Simulation summary

zinc-blende aluminum arsenide [F-43m, no. 216], F incorporated on the As sublattice
functional: DD-RSH-CAM
shortest F–Al bond length, q = -2: 1.74 Å
F displacement from the ideal lattice site, charge state -2: 1.38 Å

zinc-blende aluminum phosphide [F-43m, no. 216], F incorporated on the P sublattice
functional: hybrid DFT (HSE06)
shortest F–Al bond length, q = 0: 1.86 Å
F displacement from the ideal lattice site, charge state 0: 1.22 Å